Relaxed structures from a DFT study of a regular O atom (as a self-trapping site) near the interface of amorphous HfO2 on amorphous In3GaZn2O8

They can include metastable forms and reference structures, such as a clean host or a free molecule. Learned potentials proposed many of the starting structures, and made any amorphous part.

A periodic cell (Ga20Hf80In60O320Zn40, charge +1, net moment 1 μB), relaxed in HSE06:
520
Lattice="11 11 0 -11 11 0 0 0 26.6804" pbc="T T T"
O 4.337 5.784 0.329
In 1.716 9.243 0.266
O 4.338 16.791 0.327
In 1.716 20.249 0.263
O -5.955 11.036 0.532
O 5.042 11.034 0.532
Ga 0.835 4.079 0.749
O -7.524 8.295 0.719
O 3.476 8.29 0.72
Ga 0.827 15.077 0.758
In -1.354 1.825 0.949
O -0.489 5.397 0.913
O -0.496 16.397 0.923
In -1.36 12.825 0.959
O 0.407 7.787 1.119
Zn -5.933 12.894 1.107
Zn 5.061 12.89 1.108
O 0.406 18.79 1.116
O -3.968 5.316 1.422
Zn -4.098 7.402 1.42
Zn 6.901 7.4 1.426
O -3.969 16.312 1.435
O -3.57 9.675 1.469
O 7.427 9.676 1.47
O -2.143 7.359 1.569
O -2.146 18.36 1.569
In -1.392 9.402 1.792
In -1.389 20.401 1.79
O 0.601 2.594 1.906
O 0.694 10.218 1.898
In -9.095 11.949 1.93
In 1.902 11.945 1.926
O 0.598 13.589 1.917
O 0.699 21.22 1.897
O 1.941 5.067 1.97
In -6.149 9.526 1.958
In 4.85 9.526 1.96
O 1.938 16.07 1.965
In 3.659 6.533 2.11
In 3.659 17.537 2.107
In -2.104 5.277 2.345
Zn -3.787 11.421 2.295
Zn 7.215 11.425 2.288
Ga 0.732 6.462 2.4
O -7.439 13.162 2.433
O 3.556 13.157 2.439
Zn -5.065 15.14 2.45
Zn 5.929 15.141 2.426
In -2.104 16.277 2.362
Ga 0.729 17.465 2.401
O -1.77 11.415 2.486
O 9.237 11.416 2.471
O -4.558 13.293 2.522
O 6.445 13.296 2.505
O -1.823 3.219 2.769
O -5.621 7.634 2.759
O 5.376 7.635 2.761
O -1.827 14.216 2.788
O -7.889 10.418 2.924
O 3.107 10.414 2.924
Zn 3.023 3.825 3.275
O 2.112 7.365 3.269
Zn 3.019 14.829 3.264
O 2.115 18.364 3.266
O 4.605 16.045 3.44
O 4.604 5.047 3.451
O -5.232 10.71 3.55
O 5.762 10.721 3.546
O -0.507 5.97 3.654
In 1.52 9.258 3.691
O -0.512 16.991 3.659
In 1.527 20.258 3.688
Zn -6.786 11.855 3.839
O -0.754 9.103 3.888
Zn 4.197 11.851 3.85
O -0.749 20.11 3.885
In 0.002 3.371 3.997
Zn -3.241 13.452 3.982
Zn 7.765 13.454 3.958
In 0.001 14.35 4.014
O -3.104 5.633 4.241
O 0.657 1.299 4.301
O 0.644 12.282 4.324
O -3.11 16.637 4.252
In -1.078 11.122 4.524
In 9.94 11.133 4.508
In -5.241 6.583 4.66
In 5.759 6.592 4.666
In -1.779 7.391 4.662
In -1.777 18.403 4.67
O 1.851 3.988 4.768
O 1.848 14.996 4.755
O -3.734 8.102 4.878
O 7.267 8.11 4.866
O 8.007 11.694 4.923
O -3.008 11.689 4.955
In -4.384 9.942 5.324
In 6.623 9.951 5.307
O -7.532 12.324 5.502
O 3.453 12.302 5.52
O -1.201 3.677 5.642
O 3.813 6.915 5.672
O -9.166 9.291 5.739
O 1.832 9.323 5.745
O -3.938 14.114 5.699
O 7.063 14.101 5.679
O -1.198 14.699 5.652
O 3.822 17.901 5.678
Ga -2.91 4.659 5.853
Ga -2.911 15.672 5.867
In 2.6 5.263 6.22
In -9.473 12.127 6.237
In 2.6 16.251 6.218
O -6.277 9.71 6.324
O 4.741 9.701 6.333
In 1.514 12.07 6.259
O -4.683 5.514 6.351
O -4.683 16.546 6.37
Ga -7.662 8.465 6.51
Ga 3.335 8.476 6.512
O -0.379 11.003 6.534
O 10.651 11.027 6.516
O -1.107 7.887 6.551
O -1.12 18.918 6.559
Ga -6.752 11.409 6.908
Ga 4.253 11.396 6.918
In 7.638 12.436 6.927
Zn -5.492 14.615 6.888
Zn 5.508 14.588 6.874
Zn 0.291 9.147 6.968
In -3.394 12.428 6.96
Zn 0.302 20.163 6.963
O -3.589 10.363 7.214
O 7.468 10.371 7.173
O -5.449 12.582 7.406
O 5.574 12.554 7.4
O 3.837 4.283 7.51
O -2.195 5.282 7.47
O 1.013 5.494 7.481
O 3.834 15.248 7.495
O -2.2 16.307 7.479
O 1.02 16.49 7.487
In -0.427 3.956 7.66
In -0.427 14.953 7.665
O 0.854 2.239 7.919
Ga -1.848 7.014 7.946
O -8.272 11.288 7.91
O 2.744 11.252 7.937
O 0.838 13.212 7.915
Ga -1.854 18.037 7.952
O -1.916 2.293 8.073
O -1.932 13.304 8.071
Zn -4.631 6.033 8.17
O 2.796 8.098 8.238
Zn -4.641 17.081 8.186
O 2.819 19.1 8.248
In -0.72 11.564 8.568
In 10.343 11.583 8.55
O -3.458 7.53 8.745
O 7.542 7.582 8.78
O -4.671 15.109 8.825
O 6.333 15.056 8.813
O 0.442 9.74 8.862
O 0.482 20.755 8.855
Zn 1.474 6.699 8.968
Zn 1.48 17.709 8.966
In -3.985 9.63 9.087
In 7.081 9.695 9.059
O -0.587 6.997 9.299
Zn 2.135 12.891 9.338
O -0.588 18.005 9.292
Zn -5.584 12.306 9.415
Zn 5.442 12.319 9.409
Zn -8.853 12.916 9.354
In 2.552 9.742 9.541
In -8.374 9.779 9.515
In 4.3 15.443 9.542
In 4.317 4.472 9.557
O -5.996 10.376 9.586
O 5.123 10.353 9.603
In -2.973 3.344 9.747
O -1.988 10.025 9.744
O 9.059 10.027 9.737
O 7.308 12.236 9.729
O -3.718 12.265 9.726
In -2.986 14.358 9.749
O -0.96 4.207 9.799
O -5.721 6.389 9.828
O -0.963 15.213 9.789
O 5.287 6.468 9.856
O 3.986 13.425 9.877
O -7.009 13.457 9.889
O 2.667 5.652 10.243
O 2.661 16.654 10.241
Ga -0.526 8.783 10.259
Ga -0.48 19.784 10.253
O -0.535 1.18 10.515
O -0.587 12.172 10.523
O 1.338 8.04 10.713
O -8.671 11.429 10.745
O 2.302 11.421 10.741
O 1.304 19.036 10.713
Ga -1.2 5.875 10.781
Ga -1.198 16.873 10.77
In -3.989 7.02 10.986
In 7.021 7.069 11.008
In 3.803 18.157 11.129
O 1.663 2.947 11.198
O -2.988 5.226 11.175
In 3.764 7.175 11.155
O -4.376 9.035 11.155
In -2.498 11.575 11.248
In 8.577 11.569 11.217
O 1.647 13.955 11.17
O -2.993 16.261 11.164
O -1.847 7.632 11.327
O 6.749 9.179 11.323
O -1.84 18.634 11.322
O -7.439 9.116 11.548
O 3.604 9.151 11.507
Ga -5.846 10.107 11.549
In -0.376 3.011 11.59
Ga 5.155 10.165 11.554
In -0.391 14.003 11.578
O -2.474 2.654 11.778
O -2.487 13.696 11.768
Zn -10.216 11.365 11.867
Zn 0.741 11.359 11.851
In -7.42 12.918 11.919
In 3.52 12.924 11.912
O 4.065 4.085 12.096
In 2.042 4.773 12.104
O -0.218 9.661 12.083
O 4.037 15.06 12.085
In 2.024 15.78 12.091
O -0.217 20.678 12.116
O -0.118 5.213 12.166
O -5.574 11.867 12.221
O 5.394 11.912 12.237
O -0.13 16.206 12.169
O -5.578 6.718 12.545
O 5.433 6.78 12.552
In 1.289 8.293 12.791
In 1.371 19.32 12.773
Zn -2.964 4.166 12.912
O 7.874 10.479 12.856
Zn -2.949 15.199 12.905
O -2.951 10.683 13.02
O 2.616 6.596 13.143
In -1.902 8.783 13.078
In -1.803 19.676 13.114
O -0.174 1.491 13.166
O -0.169 12.503 13.162
O 2.619 17.576 13.159
Ga 4.989 5.118 13.269
Ga 4.975 16.067 13.262
O -8.367 12.002 13.555
O 2.606 12 13.556
O -5.791 9.844 13.671
O 5.162 9.878 13.692
O 6.373 15.034 13.793
O -4.605 15.104 13.798
O 1.245 3.926 13.945
O -0.324 7.463 13.855
O 1.253 14.914 13.946
O -0.234 18.45 13.862
Zn -5.134 8.031 13.979
Zn 5.89 8.085 13.994
O -3.275 7.726 14.103
O -3.254 18.728 14.119
Hf -4.633 11.407 14.213
Hf 6.258 11.474 14.214
Zn -7.611 10.367 14.342
Zn 3.325 10.363 14.338
O -1.802 4.553 14.411
Hf -0.041 5.557 14.372
O -1.806 15.589 14.423
Hf -0.011 16.536 14.383
O -8.742 8.76 14.643
O 2.215 8.753 14.643
Hf 1.227 2.035 14.675
Zn -1.203 11.732 14.706
Hf 1.199 13.019 14.696
Zn 9.859 11.743 14.783
O 4.322 5.314 15.001
O 4.326 16.288 14.999
O -5.785 12.922 15.091
O 5.131 12.927 15.111
O 8.068 11.457 15.191
Hf 3.136 17.987 15.342
Hf 3.131 7.003 15.351
O -10.465 10.943 15.389
O 0.505 10.952 15.4
O -2.916 11.448 15.388
Zn -2.715 6.72 15.585
Zn -2.712 17.69 15.592
O -0.519 2.439 15.68
O -6.104 7.963 15.675
O 4.891 7.996 15.671
O -0.548 13.446 15.661
O 1.478 5.913 15.806
Hf -5.177 14.895 15.769
Hf 5.803 14.901 15.778
O 1.499 16.889 15.828
O -1.005 5.936 16.245
O -5.126 10.766 16.186
O 5.914 10.806 16.203
O -8.521 13.385 16.225
O -7.863 10.717 16.293
O 3.131 10.7 16.296
O 2.458 13.364 16.255
O 7.478 13.767 16.33
O -0.983 16.94 16.254
Hf -1.754 3.847 16.437
O -4.049 5.432 16.385
O -3.516 13.804 16.383
Hf -1.745 14.856 16.447
O -4.056 16.447 16.397
Hf -9.605 9.725 16.689
Hf 1.366 9.733 16.696
Hf -6.647 12.217 16.851
Hf 4.323 12.206 16.889
O -3.363 7.933 17.07
O 7.633 7.937 17.061
Hf -5.192 8.934 17.204
Hf 5.807 8.936 17.21
Hf 7.761 11.891 17.241
O 2.482 18.831 17.249
O 2.478 7.831 17.252
Hf -3.215 11.916 17.317
O -6.321 14.391 17.342
O -0.209 8.288 17.381
O 4.671 14.39 17.356
O -0.201 19.29 17.375
O 0.129 4.12 17.594
Hf 0.638 6.411 17.637
O 9.45 10.688 17.596
O 0.138 15.112 17.607
Hf 0.65 17.416 17.647
O -1.529 10.691 17.674
Hf 2.007 3.318 17.906
Hf 2.012 14.321 17.927
O -1.784 2.073 18.211
O -2.379 4.648 18.207
O -1.751 13.089 18.239
O -2.367 15.663 18.22
O -5.054 12.271 18.328
O 5.97 12.283 18.328
Hf -1.959 19.812 18.327
Hf -3.924 6.026 18.355
O -5.691 7.392 18.435
O 5.31 7.408 18.438
Hf -1.962 8.815 18.351
Hf -3.92 17.024 18.361
O -6.502 9.896 18.527
O 4.499 9.92 18.523
O -3.781 10.024 18.523
O 7.224 10.029 18.513
O -9.719 10.679 18.465
O 1.289 10.68 18.481
O 2.176 5.186 18.7
O -7.642 12.899 18.677
O 3.367 12.894 18.696
O 2.183 16.191 18.715
O 0.883 2.137 19.105
O 0.902 13.139 19.138
Hf -0.533 0.574 19.199
Hf -0.515 11.575 19.236
O -5.027 15.82 19.339
O 5.978 15.82 19.341
Hf -0.961 3.681 19.427
Hf -7.368 8.155 19.414
Hf 3.628 8.166 19.418
Hf -0.95 14.689 19.442
O -0.315 5.891 19.498
O -2.655 7.191 19.5
Hf -5.76 14.001 19.451
Hf 5.251 14.005 19.464
O -0.31 16.89 19.505
O -2.646 18.202 19.494
O 1.518 7.737 19.758
O 1.515 18.738 19.75
O -0.98 9.497 20
Hf -5.109 10.703 20.034
Hf 5.906 10.715 20.032
O -0.984 20.52 19.965
Hf -8.512 11.691 20.088
Hf 2.498 11.689 20.109
O -4.177 13.449 20.515
O 6.826 13.453 20.533
Hf 1.531 5.791 20.63
Hf 1.53 16.796 20.641
O -1.176 1.949 20.678
O -2.289 4.51 20.725
O 3.632 6.565 20.653
O -8.289 9.735 20.745
O -6.491 12.042 20.723
O 4.52 12.043 20.733
O -1.17 12.954 20.705
O -2.289 15.513 20.732
O 3.628 17.564 20.664
O 2.718 9.729 20.753
O -5.941 9.033 20.909
O 5.067 9.043 20.904
O 0.48 3.999 21.019
O -10.375 11.204 20.984
O 0.636 11.198 21.009
O 0.485 15.006 21.035
Hf -1.695 6.349 21.14
Hf -1.697 17.353 21.142
Hf 0.708 9.085 21.199
O -6.705 14.694 21.151
O 4.3 14.696 21.162
Hf 0.704 20.094 21.184
O -3.683 10.635 21.384
O 7.323 10.642 21.386
O -8.707 12.934 21.714
O 2.301 12.936 21.729
O 0.111 6.989 21.877
O 0.108 17.997 21.875
Hf -3.515 14.495 22.002
Hf 7.49 14.507 22.012
Hf 0.306 2.153 22.069
O -2.945 7.615 22.105
Hf 0.316 13.159 22.085
O -2.957 18.615 22.099
Hf 4.393 5.497 22.231
Hf 4.39 16.501 22.243
O -4.592 5.224 22.397
O -4.59 16.214 22.394
O 2.258 5.642 22.528
O 2.254 16.647 22.54
Hf -7.104 9.153 22.607
Hf 3.907 9.15 22.608
Hf -2.785 9.53 22.669
Hf 8.209 9.527 22.669
Hf -6.849 13.156 22.654
Hf 4.158 13.159 22.665
O 1.969 8.569 22.826
O -0.77 9.409 22.801
O 1.957 19.577 22.818
O -0.776 20.413 22.785
O -2.144 5.357 23.072
O -6.79 11.047 23.123
O 4.211 11.046 23.127
O -2.139 16.369 23.078
O -2.096 2.617 23.272
O -6.214 7.386 23.276
O 4.799 7.38 23.269
O -4.807 13.365 23.26
O 6.197 13.372 23.269
O -2.104 13.624 23.279
O 4.038 4.056 23.637
O 4.036 15.058 23.647
O 0.598 0.686 23.711
O 0.598 11.689 23.723
O 0.427 3.257 23.807
Hf -3.727 6.593 23.805
Hf 1.356 6.872 23.821
O 0.424 14.259 23.82
Hf -3.732 17.589 23.803
Hf 1.35 17.88 23.827
O 8.621 10.914 24.248
O 7.285 8.647 24.268
O -3.714 8.652 24.266
O -2.379 10.919 24.25
Hf -1.275 4.22 24.549
O -7.79 12.834 24.56
O 3.212 12.833 24.569
Hf -1.283 15.224 24.554
Hf -0.482 10.257 24.692
Hf -3.462 12.709 24.675
Hf 7.545 12.703 24.672
Hf -0.48 21.257 24.682
O -7.254 9.218 24.85
O 3.755 9.212 24.849
O -0.061 5.918 24.904
O -4.859 11.201 24.944
O 6.143 11.2 24.945
O -0.063 16.922 24.91
O -5.238 5.821 25.004
O 5.76 5.813 25.006
O 2.817 6.316 25.04
O 2.81 17.321 25.048
Hf 1.173 1.912 25.25
O 0.594 8.514 25.241
O 0.594 19.518 25.238
Hf -6.868 11.131 25.269
Hf 4.133 11.127 25.27
Hf 1.17 12.912 25.261
O -2.963 3.515 25.472
O -2.573 6.254 25.479
O -2.965 14.515 25.481
O -2.579 17.248 25.483
Hf 3.854 4.348 25.605
Hf -6.507 7.408 25.591
Hf 4.496 7.402 25.595
Hf 3.844 15.353 25.613
Hf -3.696 9.903 26.077
Hf 7.305 9.899 26.077
O -0.146 0.58 26.182
O -0.403 3.13 26.202
O -1.694 9.158 26.217
O -0.148 11.581 26.195
O -0.408 14.131 26.212
O -1.695 20.157 26.215
O 2.163 3.523 26.272
Zn -4.238 4.692 26.3
O 2.16 14.52 26.284
Zn -4.235 15.696 26.311
Hf -0.965 7.118 26.361
O -5.73 14.198 26.404
O 5.262 14.209 26.419
Hf -0.972 18.117 26.366
O -8.619 11.304 26.506
O 2.38 11.296 26.507
O -4.954 8.318 26.556
O 6.049 8.313 26.559
O -3.042 11.973 26.631
O 7.96 11.972 26.626
